Computed values

At the transition-state theory on ωB97M-V//r2SCAN+rVV10 level, the reaction Ga(CH3)3(g) + H* → Ga(CH3)2* + CH4(g) (exchange with a surface group; the two bonds swap partners) at a surface Si atom on H-covered Si(111) (1.15 nm² cell) (remark: not checked against measurements) shows a lg(k/s⁻¹), adsorbed state → TS, at 800 °C of 4.9 and a lg(k/s⁻¹), adsorbed state → TS, at 1000 °C of 6.0.

At the DFT (r2SCAN) level, SnO₂ (P42/mnm) heavily doped with I to 1.7×10²¹ cm⁻³ (3.12% substitution of O) (periodic array of neutral dopants, at the undoped r2SCAN lattice, site symmetry m, no spin-orbit coupling) (remark: not checked against measurements; the host is distorted throughout the cell; another form is close in energy, and other methods may prefer it) shows a ratio of doped to pristine band group velocity at the Fermi level, with supercell folding corrected for of 0.93, a retained spectral weight (unfolded band, Fermi surface) of 88 %, a proportion of the band's wavefunction weight on I sites at E = EF of 3.3 % and a replaced-atom character of the undoped band at the Fermi surface of 1.5 %.

At the HISS level, a V_As–2H complex near the Al₂O₃/Ga-terminated GaAs(001) interface (1.7 Å into the GaAs from interface 1, the upper cation-terminated (001) face of GaAs against Al2O3) (remark: one site in one model; the defect moves or rebonds away from this site; includes a wider rearrangement of the stack; the passivant doesn't stay bonded at the defect; its depth differs with its charge; not checked against measurements) shows a binding energy against dissociation into 2 free H atoms (positive = bound), with charge +3 conserved of 5.03 eV and a binding energy against dissociation into 2 free H atoms (positive = bound), with charge +2 conserved of 3.85 eV.

At the HSE06 + transition-state theory with a kT/h prefactor level, V_O near the Si₄O₅N₂/Si(001) interface (1.3 Å into the Si from interface 2, total charge +1, reaction: Si-H-Si → Si-Si + H on a nearby anion) (remark: one path at one site in one model; the products have a lower arrangement; not checked against measurements) shows a log10(k_rev/s⁻¹) with zero-point energy correction at 125 °C of 4.0 and a log10(k_rev/s⁻¹) with zero-point energy correction at 400 °C of 7.9.